Computed values

compound & case & theory & remark & result \\
\hline
amorphous Al2O3 with 7.2 OH per nm² & reaction [C3H7O]* + MoO2Cl2 → Cl* + [C3H7O]MoO2Cl at a full inhibitor layer of isopropanol (bound by iPrOH + OH* → C3H7O* + H2O; 3.6 per nm²), less one molecule per cell,, 1.11 nm² cell, gas at 10 Pa & transition-state theory on rev-vdW-DF2//r2SCAN+rVV10 & not checked against measurements; an unconfirmed saddle; one patch of a glass that a learned potential made; the slab has a lower form; with estimated vibrations & Arrhenius activation energy of the reaction from the adsorbed state (400 °C) 0.82 eV; log10 of the rate constant of the reaction from the adsorbed state in s⁻¹ (400 °C) 7.1; log10 of the reverse rate constant in s⁻¹ (400 °C) 9.2; log10 of the reaction probability per collision (400 °C) -3.3 \\
Cu(111) (clean surface) & reaction HfI4 → HfI3* + I* at a full inhibitor layer of acetic acid (bound by AcOH → C2H3O2* + ½ H2; 6.7 per nm²), less one molecule per cell,, 1.48 nm² cell, gas at 10 Pa & transition-state theory on r2SCAN+rVV10 & not checked against measurements; from a constrained structure, not a true saddle; the inhibitors move aside, over an unknown barrier; the top may be a constrained point on the way into the layer; with estimated vibrations & Arrhenius activation energy of the reaction from the adsorbed state (250 °C) 0.59 eV; log10 of the prefactor of the reaction from the adsorbed state in s⁻¹ (250 °C) 14.1; log10 of the rate constant of the reaction from the adsorbed state in s⁻¹ (250 °C) 8.4; log10 of the reverse rate constant in s⁻¹ (250 °C) -11.8; log10 of the reaction probability per collision (250 °C) -3.4 \\
amorphous SiO2 with 4.1×10¹⁴ OH/cm² & reaction O-H* + Hf(OiPr)4 → O-Hf(OiPr)3* + iPrOH (Hf(OiPr)4 = tetraisopropoxohafnium) at a full inhibitor layer of (dimethylamino)trimethylsilane (bound by SiMe3(NMe2) + H* → SiC3H9* + C2H7N; 2.8 per nm²), less one molecule per cell,, 1.45 nm² cell, gas at 10 Pa & transition-state theory on ωB97M-V//r2SCAN+rVV10 & not checked against measurements; crowded by its periodic images; from a constrained structure, not a true saddle; one patch of a glass that a learned potential made; the slab has a lower form; with estimated vibrations & Arrhenius activation energy of the reaction from the adsorbed state (250 °C) 0.05 eV; log10 of the rate constant of the reaction from the adsorbed state in s⁻¹ (250 °C) 10.3 \\
bare Ru(0001) & reaction Si(OH)(OtBu)3 → C12H27O4Si* + H* (by O-H scission; Si(OH)(OtBu)3 = tris(tert-butoxy)(hydroxy)silane), 1.01 nm² cell, gas at 10 Pa & transition-state theory on r2SCAN+rVV10 & this method missed its lab check on sticking probabilities; crowded by its periodic images; with estimated vibrations & Arrhenius activation energy of the reaction from the adsorbed state (250 °C) 0.25 eV; log10 of the prefactor of the reaction from the adsorbed state in s⁻¹ (250 °C) 12.1; log10 of the rate constant of the reaction from the adsorbed state in s⁻¹ (250 °C) 9.7; log10 of the reverse rate constant in s⁻¹ (250 °C) 0.4; log10 of the reaction probability per collision (250 °C) 0.0 \\
bare W(110) & reaction Al(iBu)3 → C12H26Al* + H* (by C-H scission; Al(iBu)3 = triisobutylaluminium), 1.48 nm² cell, gas at 10 Pa & transition-state theory on rev-vdW-DF2//r2SCAN+rVV10 & this method missed its lab check on sticking probabilities; with estimated vibrations & Arrhenius activation energy of the reaction from the adsorbed state (250 °C) 0.36 eV; log10 of the rate constant of the reaction from the adsorbed state in s⁻¹ (250 °C) 10.1; log10 of the reverse rate constant in s⁻¹ (250 °C) -0.7; log10 of the reaction probability per collision (250 °C) 0.0 \\
amorphous Si3N4 with 4.3 NH2 and 4.3 NH per nm² & reaction N-H* + MoO2Cl2 → N-MoO2Cl* + HCl at a full inhibitor layer of CF3COOH (bound by CF3COOH + NH2* → C2O2F3* + NH3; 3.4 per nm²), 1.16 nm² cell, gas at 10 Pa & transition-state theory on rev-vdW-DF2//r2SCAN+rVV10 & not checked against measurements; its edge-sharing tetrahedra may be unusually reactive; one patch of a glass that a learned potential made; the slab has a lower form; with estimated vibrations & Arrhenius activation energy of the reaction from the adsorbed state (400 °C) 1.30 eV; log10 of the rate constant of the reaction from the adsorbed state in s⁻¹ (400 °C) 3.5; log10 of the reverse rate constant in s⁻¹ (400 °C) 10.8; log10 of the reaction probability per collision (400 °C) -10.3 \\
amorphous HfO2 with 6.7 OH per nm² & reaction [C4H9N]H* + HfCp(NMe2)3 → [C4H9N]Hf(C5H5)(NMe2)2* + HNMe2 (HfCp(NMe2)3 = (cyclopentadienyl)tris(dimethylamido)hafnium) at a full inhibitor layer of butylamine (bound by BuNH2 + OH* → C4H10N* + H2O; 4.2 per nm²), 1.19 nm² cell, gas at 10 Pa & transition-state theory on HSE06-D3(BJ)//r2SCAN+rVV10 & not checked against measurements; a higher saddle may lie on the way; one patch of a glass that a learned potential made; with estimated vibrations & Arrhenius activation energy of the reaction from the adsorbed state (250 °C) 3.13 eV; log10 of the rate constant of the reaction from the adsorbed state in s⁻¹ (250 °C) -22.1; log10 of the reverse rate constant in s⁻¹ (250 °C) 7.4; log10 of the reaction probability per collision (250 °C) -34.2 \\
bare TiN(100) & reaction [C4H9O3P]H* + MoO2Cl2 → [C4H9O3P]MoOCl2(OH)* at a full inhibitor layer of butylphosphonic acid (bound by BuPO3H2 → PC4H10O3* + ½ H2; 5.6 per nm²), 1.78 nm² cell, gas at 10 Pa & transition-state theory on optB88-vdW//r2SCAN+rVV10 & not checked against measurements; a higher saddle may lie on the way; with estimated vibrations & Arrhenius activation energy of the reaction from the adsorbed state (400 °C) 2.64 eV; log10 of the rate constant of the reaction from the adsorbed state in s⁻¹ (400 °C) -9.3; log10 of the forward rate per site in s⁻¹, ignoring the reverse reaction (400 °C) -18.5 \\
Mo(110) (clean surface) & reaction MoOCl4 → MoOCl3* + Cl* at a full inhibitor layer of butanethiol (bound by BuSH → C4H9S* + ½ H2; 5.9 per nm²), less one molecule per cell,, 1.54 nm² cell, gas at 10 Pa & transition-state theory on optB88-vdW//r2SCAN+rVV10 & not checked against measurements; an unconfirmed saddle; its electronic state is in doubt; the inhibitors move aside, over an unknown barrier; with estimated vibrations & Arrhenius activation energy of the reaction from the adsorbed state (400 °C) 0.04 eV; log10 of the rate constant of the reaction from the adsorbed state in s⁻¹ (400 °C) 12.9; log10 of the forward rate per site in s⁻¹, ignoring the reverse reaction (400 °C) 4.1 \\
hydroxylated m-ZrO2(-111) surface (4.5 bridging OH/nm²) & reaction O-H* + Hf(MeCp)2Me(OMe) → O-Hf(MeCp)2Me* + MeOH (Hf(MeCp)2Me(OMe) = methoxo(methyl)bis(methylcyclopentadienyl)hafnium), 1.33 nm² cell, gas at 10 Pa & transition-state theory on rev-vdW-DF2//r2SCAN+rVV10 & this method missed its lab check on sticking probabilities; a lower path may exist; includes a rearrangement of the surface & Arrhenius activation energy of the reaction from the adsorbed state (250 °C) 0.46 eV; log10 of the rate constant of the reaction from the adsorbed state in s⁻¹ (250 °C) 9.1 \\
Si0.5Ge0.5(100)-2×1 surface with one chlorine atom bonded to each end of every dimer & reaction Cl* + SiH3Me → H* + SiH2MeCl (SiH3Me = methylsilane), 1.22 nm² cell, gas at 10 Pa & transition-state theory on HSE06-D3(BJ)//r2SCAN+rVV10 & r2SCAN+rVV10 missed its lab check on sticking probabilities; one random arrangement of the alloy & Arrhenius activation energy of the reaction from the adsorbed state (250 °C) 1.15 eV; log10 of the rate constant of the reaction from the adsorbed state in s⁻¹ (250 °C) -0.1; log10 of the reverse rate constant in s⁻¹ (250 °C) -0.5; log10 of the reaction probability per collision (250 °C) -13.3 \\